First-principles data

Compound, Symmetry, Functional, Result
ordered CuBS₀.₅TeSe₀.₅, C2, r2SCAN, density 5.807 g/cm³; mean distance to the nearest neighbour 2.143 Å; lattice constant a 11.21 Å; lattice constant b 5.599 Å; lattice constant c 5.279 Å; β of the conventional cell 117.3 °
InGa3Te3Se, P3m1, HLE17, mean electron mass 0.14 m_e